The reaction Zn* + 2 Cl* + PMe3(g) → Zn vacancy + ZnCl2(PMe3)(g) at a top Zn atom (originally bonded to 4 Cl) on (100) face of ZnCl2 in the δ phase (simulation cell with a 1.82 nm² cross-section parallel to the surface) was studied in r2SCAN+rVV10 (remark: not checked against measurements), where its ΔE_overall per atom removed equals 1.41 eV.

The reaction Hf* + 4 F* + 2 CH4(g) → Hf vacancy + HfF2(CH3)2(g) + 2 HF(g) at a top Hf atom (originally bonded to 6 F) on amorphous HfOF2 (a-HfOF2) (simulation cell with a 1.39 nm² cross-section parallel to the surface) was studied in ωB97M-V//r2SCAN+rVV10 (remark: r2SCAN+rVV10 missed its lab check on which materials etch; one site of one small amorphous model), where its ΔE_overall per atom removed equals 7.62 eV.